r²SCAN predicts that ScZrZn6 in #38 has a ħω_p (intraband, unscreened) of 3.99 eV, a minimum Drude plasma frequency over polarization directions of 3.87 eV, a lowest plasmon excitation energy of 14.50 eV, a LSPR quality factor −ε′/ε″ (λ = 633 nm) of 0.17, an absorptance averaged over the solar spectrum in the opaque limit of 39 % and a visible transmittance T_vis at a film thickness of 10 nm of 30 %.